Task: estimate the DFT-r2SCAN result for a neutral Al vacancy (site 3 of 3) in Mg5Al9 in R-3m (56-atom cell).
Answer: N(E) within ~0.4 eV of EF 0.388 states/eV per atom

Task: estimate the TASK result for Ga substituting for In (site 1 of 2) in InBP2 in P3m1 (1 in 8).
Answer: N(E) within ~0.4 eV of EF 0.058 states/eV per atom

Q: What does optB86b-vdW give for a substitutional cobalt impurity at the iron site (site 2 of 2) in Fe4 Ni7 Pt3 in No. 123 (25% Co substitution)?
A: The N(E) within ~0.4 eV of EF is 1.228 states/eV per atom, the spin polarisation of the electronic states near the Fermi level is -45.64 %, the net spin magnetization integrated over the cell is 14.7 μ_B and the max. atomic spin moment ms is 2.648 μ_B.

Q: What does r2SCAN+SOC give for a neutral La vacancy (16-fold site) in La4SbN2 in P21/m (28-atom cell)?
A: The N(E) within ~0.4 eV of EF is 0.558 states/eV per atom.

Task: estimate the DFT-HSE06 result for a neutral vacant silver site (site 6 of 6) in Ag11 Cu1 Sb1 Sn3 in No. 25 (32-atom simulation cell).
Answer: N(E) within ~0.4 eV of EF 0.247 states/eV per atom

Task: estimate the DFT-PBEsol result for a neutral N vacancy (next to 1 Ti and 5 Zr) in Zr3TiN4 in Cmmm (32-atom cell).
Answer: N(E) within ~0.4 eV of EF 0.366 states/eV per atom

Q: What does BEEF-vdW give for a substitutional cobalt impurity at the molybdenum site in molybdenum hemicarbide in No. 162 (1 in every 18 substituted)?
A: The N(E) within ~0.4 eV of EF is 0.673 states/eV per atom.

Q: What does DFT-PBEsol give for a neutral vacant copper site in Cu1 Hf4 Rh1 in No. 123 (24-atom simulation cell)?
A: The N(E) within ~0.4 eV of EF is 0.796 states/eV per atom.

Task: estimate the r2SCAN+SOC result for a neutral vacant sulfur site in La2 Nb2 O5 S2 in No. 139 (33-atom simulation cell).
Answer: N(E) within ~0.4 eV of EF 0.339 states/eV per atom

Q: What does DFT-PBEsol give for Nb4NiAs in P4/mcc?
A: The N(E) within ~0.4 eV of EF is 0.868 states/eV per atom, the G_VRH is 98.01 GPa, the Hill-averaged Young's modulus is 252.9 GPa, the c11 is 320.2 GPa, the c12 is 139.4 GPa and the c13 is 139.4 GPa.

Task: estimate the DFT-PBEsol result for Eu1 Hf1 S3 in No. 62.
Answer: N(E) within ~0.4 eV of EF 1.732 states/eV per atom, spin polarisation of the electronic states near the Fermi level 92.93 % and max. atomic spin moment ms 6.693 μ_B

Q: What does DFT-PBEsol give for neutral interstitial carbon in Ga9 Sc2 Zr1 in No. 123 (48-atom simulation cell)?
A: The N(E) within ~0.4 eV of EF is 0.351 states/eV per atom.